First-principles data

TiGeC2 (P63mc) (+0.8% biaxial strain in the (0001) plane) was studied in PBEsol, where its energy relative to the unstrained cell equals 1.909 meV/atom and its mean in-plane stress, positive in tension equals 2.929 GPa.
LaLuAl2O6 (I-42m) was studied in PBE+D3(BJ), where its calculated smallest direct gap equals 3.908 eV.
Sr4ZrTi3O12 (Pmmm) was studied in r2SCAN, where its calculated smallest direct gap equals 2.599 eV.
KNaPt4Se3S3 (Cm) (+1.6% biaxial strain in the (001) plane) was studied in PET-OMAD-S+D3(BJ) (machine-learned potential), where its volume equals 21.2 Å³ per atom.